In7GaAl2P6As4 (space group C2, no. 5) by SG4 -> mean electron mass 0.06 m_e
Sb4TeSe5 (space group Cm) by DFT-LDA (remark: doubtful: the gap is so narrow that the bands may be inverted) -> mean electron mass 0.40 m_e
TeAsCl (space group P6_3mc, no. 186), two-dimensional crystal, layer count 1 by DFT-LDA -> mean electron mass 0.15 m_e
B4P3As (space group I-42m) by DFT (r2SCAN) (remark: doubtful) -> mean electron mass 0.30 m_e
Cs2BaI4 (space group C2/m, no. 12) by HSE12 -> mean electron mass 0.62 m_e
CrTe2I (space group C2/m, no. 12), two-dimensional crystal, layer count 1 by HSE06+D3(BJ) (remark: doubtful) -> mean electron mass 0.73 m_e
PtGaS (space group P21) by rev-vdW-DF2 (remark: doubtful: the gap is so narrow that the bands may be inverted) -> mean electron mass 0.48 m_e
Cs3AgF4 (space group Immm, no. 71) by r2SCAN+rVV10 -> mean electron mass 0.65 m_e
SrTeO4 (space group P2/c, no. 13) by DFT (PBEsol) -> mean electron mass 0.50 m_e
Ga2SeS (space group R3m, no. 160), two-dimensional crystal, layer count 1 by rev-vdW-DF2 -> mean electron mass 0.19 m_e
SbSeO (space group C2, no. 5), two-dimensional crystal, 3-layer-thick film by DFT (PBEsol) -> mean electron mass 0.48 m_e
CsHSe (space group P2_1/m, no. 11) by DFT (PBEsol) -> mean electron mass 0.34 m_e
Ag2ZnSiS2Se2 (space group P1, no. 1) by DFT (r2SCAN) -> mean electron mass 0.18 m_e
HfSn2S3Se3 (space group R3, no. 146), two-dimensional crystal, layer count 1 by rVV10 -> mean electron mass 0.36 m_e
Zn2SiGeP4 (space group I-4, no. 82) by PBEsol+D3+SOC -> mean electron mass 0.54 m_e
K2CdSnS4 (space group I-4, no. 82) by DFT (PBEsol) -> mean electron mass 0.33 m_e
Sc5AgSe4S4 (space group Imm2, no. 44) by DFT (r2SCAN) -> mean electron mass 0.65 m_e
MgZn2WN4 (space group I-42m) by N12 -> mean electron mass 0.64 m_e
Sr3V2O8 (space group R-3m, no. 166) by hybrid DFT (HSE06) -> mean electron mass 1.86 m_e
NaH2I (space group P2_1/m, no. 11) by rev-vdW-DF2 -> mean electron mass 0.49 m_e
InGaAl8N10 (space group P4/m) by DFT (r2SCAN) -> mean electron mass 0.41 m_e
Ge5C3 (space group I-42m, no. 121) by TASK -> mean electron mass 0.15 m_e
Al2B3P4As (space group R3m) by r2SCAN+D4 -> mean electron mass 0.40 m_e
W5S7Se3 (space group Cm) by HSE06+D3(BJ) -> mean electron mass 0.53 m_e